DFT results

When tetragonal MoV2 (1 1 0) (space group I4/mmm, no. 139) (10.6 Å thick) is calculated with r2SCAN, the computed band gap is 0.0 eV.
We ran HSE06 on α-WNbLiO6 (1 0 0) (4.7 Å thick) and found that its computed band gap is 5.2 eV.
When TiPt2Al4 (space group R-3m) is calculated with r2SCAN, the computed band gap is 0.0 eV.
When orthorhombic TaZr2Ge6 (space group C222, no. 21) is calculated with TPSS, the computed band gap is 0.0 eV.
We ran HISS+SOC on the (110) surface of wurtzite-derived Mg2SbN3 (space group Cmc21) (10.2 Å film) and found that its computed band gap is 3.0 eV.
We ran mBEEF on trigonal Bi2AgPt (10-10) (space group P-3m1, no. 164) (7.7 Å thick) and found that its computed band gap is 0.0 eV.
When Co4Pd (space group R-3m) is calculated with r2SCAN, the computed band gap is 0.0 eV.
We ran r²SCAN+D3(BJ) on orthorhombic SnAg2STe2 (space group Cmc2_1, no. 36) and found that its computed band gap is 0.2 eV.
When the (001) surface of NbCuTe2 (space group P21/m) (20.6 Å film) is calculated with HISS, the computed band gap is 0.0 eV.
When orthorhombic Ni4Nb (1 0 0) (space group Imma, no. 74) (7.6 Å thick) is calculated with HSE06, the computed band gap is 0.0 eV.
When the (10-10) surface of Mo3Co3Al2 (space group R32) (8.0 Å film) is calculated with HSE06, the computed band gap is 0.0 eV.
When tetragonal Zr3MgN4 (1 0 0) (space group I4/mmm, no. 139) (6.8 Å thick) is calculated with HISS, the computed band gap is 0.0 eV.
When bulk PbO2 (β, P42/mnm) is measured, the optical gap is 1.7 eV. We ran HSE12s on the (110) surface of pyrite-type PbO2 (space group Pa-3) (3.8 Å film) and found that its computed band gap is 2.1 eV.
We ran HSE06 on monoclinic ordered ZnS0.25Se0.75 (space group Cm, no. 8) and found that its computed band gap is 2.5 eV.
When a (110) slab of Ag4Au (film thickness ~9 Å, {210}-oriented with respect to the parent cubic axes, In in place of the outermost Ag) is calculated with HSEsol, the computed band gap is 0.0 eV.
When monoclinic HfCs2Cl4Br2 (1 0 0) (space group C2/m, no. 12) (19.1 Å thick) is calculated with HISS+SOC, the computed band gap is 5.5 eV.
We ran HSEsol on tetragonal Ta2TiGe2 (1 0 0) (space group P4/mbm, no. 127) (6.7 Å thick) and found that its computed band gap is 0.0 eV.
When tetragonal WTaSi4 (1 1 0) (space group P4/mmm, no. 123) (11.4 Å thick) is calculated with SOGGA, the computed band gap is 0.0 eV.
When a (1 0 0)-oriented surface of orthorhombic lutetium(III) telluride (Lu2Te3) (space group Fddd, no. 70) (8.4 Å thick) is calculated with HSE06, the computed band gap is 1.7 eV.
When hexagonal AuSrP (11-20) (space group P-6m2, no. 187) (10.6 Å thick) is calculated with r²SCAN+rVV10, the computed band gap is 0.0 eV.
When tetragonal CuAgCs2Br6 (1 0 0) (space group I4/mmm, no. 139) (7.4 Å thick) is calculated with SOGGA, the computed band gap is 0.6 eV.
When hexagonal LaH2F (space group P6_3mc, no. 186) is calculated with HSE06, the computed band gap is 3.7 eV.
We ran HSE06 on a (0 0 1)-oriented surface of monoclinic potassium dithiomolybdate (K2MoO2S2) (space group C2/c, no. 15) (4.1 Å thick) and found that its computed band gap is 3.6 eV.
When hexagonal Sn3Pt2Sc3 (10-10) (space group P-62m, no. 189) (6.4 Å thick) is calculated with HSE06, the computed band gap is 0.0 eV.